DFT results

When H2O2/chlorinated rutile-TiO2(110) (Cl_t 2.6 nm⁻², Cl_br 2.6 nm⁻²) (not dissociated, surface concentration 0.87E14 cm-2) is calculated with ωB97M-V//r2SCAN+rVV10 (remark: not checked against measurements; depends on the slab's thickness; at best metastable, as a reacted form is lower in r2SCAN+rVV10), the Ead (negative values indicate attraction to the surface) is -1.29 eV.
When Mg-doped polar orthorhombic ZrO2 (Pca2₁) with Mg on 6.25% of cation sites and charge-compensating vacancies on 3.12% of O sites ((001)-oriented film at 0% biaxial strain, single Zr30Mg2O62 special quasirandom structure) is calculated with r2SCAN+rVV10 (remark: not checked against measurements; the polar phase is strongly distorted), the mean high-frequency relative permittivity is 4.90.
When NH3/ε-TaN(10-11) (N-terminated surface) is calculated with rev-vdW-DF2, the vibrational zero-point energy change accompanying adsorption is 0.11 eV, the net atoms-in-molecules (AIM) charge of the adsorbate is 0.08 e, the work function shift on adsorption at 1 adsorbate per 1.12 nm² is -0.80 eV and the maximum harmonic vibrational wavenumber of the adsorbate is 3448 cm^-1.
We ran ωB97M-V//ωB97X-D3(BJ) on the ion-pair process e⁻ + InH2(NH3) → [InH2]⁻ + [NH3]⁺ + e⁻ (gas phase) (remark: not checked against measurements) and found that its 0 K thermochemical threshold energy is 9.34 eV.